formula & space group & case & functional & remark & result \\
\hline
alpha-Al2O3 & R-3c & Pd on Al's site, charge 0, spin 1/2, about C1 symmetry, nucleus: O with 4 Al at 1.83 to 2.01 Å, 4.24 Å from the atom with the most spin & r²SCAN on HSE06 geometries & - & quadrupolar coupling constant χ of oxygen-17 2.07 MHz; Voronoi atomic spin population ρ 0.008 electrons \\
α-quartz SiO₂ & - & (V(O) + C(Si)) complex, net spin 0 μB at charge 0 and 1 μB at charge -1, in a metastable form at charge -1 & HISS & such values missed their lab check & E_rel (q = 0, from the q = -1 geometry) 2.23 eV; dimensionless Huang–Rhys coupling constant S for the defect relaxing in charge state 0 from its charge -1 geometry 77; 1D effective phonon energy ħΩ, charge 0, 0/-1 CCD 26 meV; 1D effective phonon energy ħΩ, charge -1, 0/-1 CCD 27 meV; emission FWHM at 0 K for hole capture in charge state -1 0.67 eV \\
bare Cu2O(111) & - & Si atom (in H8NSi3; bonded to 3 H and N, and to Cu of the surface) of reacted trisilylamine (split into H8NSi3 (on Cu and O) and H (on Cu)), coverage 0.81 per nm² & HSE06 ΔSCF on r²SCAN+rVV10 geometries & its lab check passed, but had no case like this; another termination may be more stable; the surface is metastable, as it has a lower form; other products may be lower & BE(Si 2p3/2) relative to E_vac of the surface prior to adsorption (single-line experimental calibration) 106.84 eV \\
beta-Si₃N₄ & - & (V(N) + Ti(Si)) complex, on the N site with 3 Si neighbours at a mean 1.73 Å, net spin 0 μB at charge -1 and 1 μB at charge -2, in a metastable form at charge -2 & r²SCAN & this method missed its lab check & charge-state transition level (2-/1-) referenced to the VBM 3.64 eV; charge-state transition level (2-/1-) under the CBM 1.35 eV \\